Computed values

1. amorphous SiO2 with 4.1 F per nm², etch step (*O)3SiF + FNO(g) → (*O)2SiF2 + *ONO (FNO breaking the Si-O back bond), at the Si that starts bonded to F at 1.56, O at 1.61, O at 1.62 and O at 1.64 Å, whose 1.64 Å bond breaks, 1.45 nm² cell: transition-state theory on HSE06-D3(BJ)//r2SCAN+rVV10 with a CCSD(T) cluster correction (remark: r2SCAN+rVV10 missed its lab check on barriers; a lower path may exist; one patch of a glass that a learned potential made; one site of one small amorphous model; the surface is metastable, as it has a lower form) log10 of the rate of crossing the barrier in s⁻¹ (from the gas at 1 Torr, per free site, 25 °C) -7.7, log10 of the rate of crossing the barrier in s⁻¹ (from the gas at 1 Torr, per free site, 250 °C) -3.9, log10 of the rate of crossing the barrier in s⁻¹ (from the gas at 1 Torr, per free site, 600 °C) -1.6, log10 of the rate constant of crossing the barrier in s⁻¹ (from the adsorbed state, 25 °C) 0.0, log10 of the rate constant of crossing the barrier in s⁻¹ (from the adsorbed state, 250 °C) 5.2, log10 of the rate constant of crossing the barrier in s⁻¹ (from the adsorbed state, 600 °C) 8.0
2. H-passivated Ge(100)-(2×1), each dimer atom bonded to one H, reaction Ge-H* + AlCl3 → Ge-Cl* + AlHCl2 (ligand's swap with surface hydrogen), 1.28 nm² surface cell: transition-state theory on ωB97M-V//r2SCAN+rVV10 (remark: not checked against measurements; the products lie above the transition state) log10 of the rate of crossing the barrier in s⁻¹ (from the gas at 1 Torr, per free site, 200 °C) 0.3, log10 of the rate of crossing the barrier in s⁻¹ (from the gas at 1 Torr, per free site, 300 °C) 0.5, log10 of the rate of crossing the barrier in s⁻¹ (from the gas at 1 Torr, per free site, 400 °C) 0.7, log10 of the rate constant of crossing the barrier in s⁻¹ (from the adsorbed state, 100 °C) -0.2, log10 of the rate constant of crossing the barrier in s⁻¹ (from the adsorbed state, 200 °C) 2.5, log10 of the rate constant of crossing the barrier in s⁻¹ (from the adsorbed state, 300 °C) 4.3
3. otherwise hydrogen-covered silicon (110) surface, reaction GeCl4(g) → GeCl3* + Cl* (dissociative adsorption) at two top atoms that face each other across a trough (bare Si and bare Si), 1.25 nm² surface cell: transition-state theory on HSE06-D3(BJ)//r2SCAN+rVV10 (remark: r2SCAN+rVV10 missed its lab check on barriers) log10 of the rate of crossing the barrier in s⁻¹ (from the gas at 1 Torr, per free site, 600 °C) 4.3, log10 of the rate of crossing the barrier in s⁻¹ (from the gas at 1 Torr, per free site, 800 °C) 4.0, log10 of the rate of crossing the barrier in s⁻¹ (from the gas at 1 Torr, per free site, 1000 °C) 3.9, log10 of the rate constant of crossing the barrier in s⁻¹ (from the adsorbed state, 400 °C) 12.2, log10 of the rate constant of crossing the barrier in s⁻¹ (from the adsorbed state, 600 °C) 12.4, log10 of the rate constant of crossing the barrier in s⁻¹ (from the adsorbed state, 800 °C) 12.4